A surface Mo atom (bonded to 10 Mo, and to W and Cl of the adsorbate; level with the adsorbate-free surface's top heavy atom) beside reacted WCl6 (split into Cl2W (on Mo) and 4 × Cl (on Mo)) on bare Mo(110) (coverage 0.89 per nm²) was studied in PBEsol ΔSCF on r2SCAN+rVV10 geometries (remark: its lab check passed, but had no case like this; other products may be lower), where its Mo 3d5/2 binding energy (referenced to the Fermi level, calibrated to one measured line) equals 227.72 eV and its Mo 3d5/2 core-level shift with respect to the substrate line equals -0.17 eV. the reaction HCHO* → CH2* + O* on Ru(0001) precovered with 2.9 CH2CHCH2 per nm² (1.02 nm² cell) was studied in RPBE//rev-vdW-DF2 (remark: not checked against measurements), where its reaction energy relative to isolated adsorbed species, without coadsorbate interactions equals -0.99 eV. Within LAK on r2SCAN geometries, an O atom (bonded to 1 In and 3 Zn; 3.28 Å from the defect) at an O vacancy (charge +2; the missing O was bonded to 1 In, 1 Ga and 2 Zn; nearest metals Zn at 1.9 Å, Zn at 2.2 Å, Ga at 2.4 Å, In at 2.6 Å and Zn at 3.1 Å) in a-InGaZnO (In:Ga:Zn = 5:1:6) (remark: such values missed their lab check; a learned potential made the glass) is found to have a NQCC C_Q for ¹⁷O of -2.23 MHz. The bound Ar–vacancy pair, with the vacancy on the Si site, in trinickel silicide (Ni3Si) [Pm-3m] (Ar with 12 Ni in its coordination shell, energy to create the vacancy included, uptake from Ar gas, Si removed to a pure Si reservoir) was studied in PBEsol on rescaled r2SCAN geometries (remark: not checked against measurements), where its solution energy without ZPE correction equals 8.94 eV and its ΔE_sol (with r2SCAN ZPE correction) equals 8.97 eV. Within r2SCAN, zinc(II) sulfide (ZnS) [P63mc] (wurtzite, uniaxial tension along [2-1-10], all other stress components relaxed) is found to have a true stress at 30% elongation of 11.4 GPa and a true stress at 32.5% elongation of 11.1 GPa. Within r2SCAN molecular dynamics, the recoil ejection of SiI from the surface of H-passivated Si(111) (one H per top-layer Si) after substitution of I for H at 0.9 nm⁻² (one run with SiI recoiling as a unit at an initial 30.81 eV along the outward normal, bound to the surface by 3 Si–Si bonds, its Si starting 2.49 Å below the uppermost atom, 1.15 nm² supercell at 0 K) is found to have a net restoring force F acting on the recoiling SiI at 8.57 fs of 3.29 eV/Å, a net restoring force F acting on the recoiling SiI at 17.36 fs of 4.75 eV/Å, a net restoring force F acting on the recoiling SiI at 26.26 fs of 3.57 eV/Å, a net restoring force F acting on the recoiling SiI at 35.29 fs of 2.42 eV/Å, a net restoring force F acting on the recoiling SiI at 44.46 fs of 1.97 eV/Å and a net restoring force F acting on the recoiling SiI at 53.79 fs of 1.91 eV/Å. the reaction H2* → 2 H* on Al-terminated γ-TiAl(110) precovered with 7.3 I per nm² (surface cell area 1.37 nm²) was studied in rev-vdW-DF2 (remark: the surface itself rearranges; counts from the reactant's rearranged layer; the search may have missed a lower arrangement of the layer; may include a further rebuilding of the surface; the saddle is mainly another motion than the bond's breaking), where its stretched H–H distance of the dissociating bond in the transition state equals 0.79 angstrom, its transition-state imaginary-mode wavenumber with immobile slab atoms, sign dropped equals 360 cm^-1, its q_Bader(ads) at the TS equals -0.14 e and its ZPE correction to the forward barrier equals 0.03 eV. Within RPBE ΔSCF on r2SCAN+rVV10 geometries, an N atom (in C2H6N; bonded to 2 C, and to Ti of the surface) of the adsorbed product of the step SiH(NMe2)3 → SiH(NMe2)2* + NMe2* on bare TiN (100) substrate (at a coverage of 0.86/nm²) (remark: its lab check passed, but had no case like this; the program warned about the relaxation's electronic state; the product may have lower forms) is found to have a N 1s binding energy (referenced to the Fermi level, calibrated to one measured line) of 397.77 eV and a N 1s core-level shift with respect to the substrate line of 0.56 eV. Within LDA, GaN (wurtzite), Gd content 33.3% of cation sites (film orientation (0001), biaxial strain +2%, one Ga32Gd16N48 SQS, switching path: uniform, via layered hexagonal) (remark: not checked against measurements) is found to have an energy barrier to polarisation reversal, ΔEb of 272.1 meV per formula unit and a ΔE(reversed − initial), same dopant site occupancy of -0.2 meV per formula unit. Within r2SCAN+rVV10//rev-vdW-DF2, CCHCHCCHC* → CHCHCCHC* + C* on a mixed Mo/Si-terminated (110) surface of tetragonal-phase MoSi2 (remark: the same calculation in rev-vdW-DF2 missed its lab check; the barrier may be too low, as DFT didn't follow the whole path) is found to have an activation barrier relative to the adsorbed reactant of 1.66 eV. a free-standing (100) film of 6 cation layers cut from body-centred tetragonal (P42/mnm) ZnO (indexed on a 5.5 × 5.5 × 3.3 Å cell, 2×1 cell, with 2 HF taken up on each face per 36 Å² cell) was studied in PBEsol on r2SCAN+rVV10 geometries (remark: not checked against measurements), where its surface energy (mean of both faces, relative to the crystal and free HF at 0 K) equals -0.3 J/m^2, its 0 K formation energy E_form relative to wurtzite bulk (P63mc) and HF(g) equals 7.6 meV per cation, its E_parent − E_wurtzite, wurtzite being P63mc equals 61.9 meV per cation and its adsorption energy per HF relative to the bare film (negative if favorable) equals -1.078 eV. Within RPBE, Ga solute atom at the Σ3 (112) symmetric tilt grain boundary about [1-10] in fcc Al (area per solute atom of 0.78 nm²) (remark: only its sign in r2SCAN was checked against measurements) is found to have a change in ideal work of separation per segregant atom, Rice-Wang thermodynamic model, segregant at its most favourable site on either fracture surface (negative if embrittling) of -0.33 eV. Within r2SCAN on r2SCAN+rVV10 geometries, a surface N atom (bonded to 3 Al, and to Hf of the adsorbate; 0.2 Å above the adsorbate-free surface's top heavy atom; one of 2 alike) beside reacted HfCp(NMe2)3 (split into C9H17HfN2 (on Al and N) and C2H6N (on Al)) on bare AlN(10-10) (coverage 0.59 per nm²) (remark: other products may be lower) is found to have a Q_Bader of N (ground state) of -2.21 e, an atoms-in-molecules (AIM) charge on N with the core vacancy present and its charge counted of -1.68 e and a difference between the highest and lowest initial-state N 1s shifts of like atoms of 0.24 eV. Within LC-ωPBE-D3(BJ)/SMD//B3LYP-D4, the aqueous cleavage of the Si-O bond of Si(CH3)2(OH)-OSi(OH)3 (a cluster model of a low-k organosilicate) by HF with H3O⁺ (3 further explicit waters, etchant at 1 mol/L, its parts already together, direct path with no adduct) (remark: this method missed its lab check; the change with temperature is unreliable) is found to have a log10 of the per-bond transition state theory rate in s⁻¹ at 80 °C with 1 M preformed etchant complex of 0.1. Within r2SCAN, a Zn atom (neighbours O at 1.94, 2.00 and 2.01 Å; H at 1.57 Å; nearest metal Zn at 2.85 Å; 1.57 Å from the defect) at an O vacancy with one H 3.6 Å away (charge -1; as H on metal; the missing O was bonded to 2 In and 2 Zn; the metals nearest to the vacant site are In at 1.8 Å, In at 2.1 Å, Zn at 2.3 Å, Zn at 2.4 Å and In at 3.5 Å) in amorphous In-Ga-Zn oxide (In:Ga:Zn = 1:1:4) (remark: such values missed their lab check; a learned potential made the glass; it may ionize in a larger cell; metals trap two of the electrons, and in HSE06 such forms are almost never as stable as charge +1) is found to have a nuclear quadrupole coupling constant C_Q of ⁶⁷Zn of -22.0 MHz and a η (EFG) of 0.15. The ligand transfer F* + Zn(CH3)2 → CH3* + ZnF(CH3), which hands CH3 to a top Hf atom (originally bonded to 5 F and 3 O) on m-HfO2(-111) fluorinated to 18.3 F per nm² (1.31 nm² surface cell) was studied in r2SCAN+rVV10 (remark: this method missed its lab check on barriers; a lower path may exist; a more strongly bound state lies off this path; the starting site has a lower form; the surface is metastable, as it has a lower form), where its max_(i<j) (Ej − Ei) along the reaction path, including desorption equals 1.68 eV.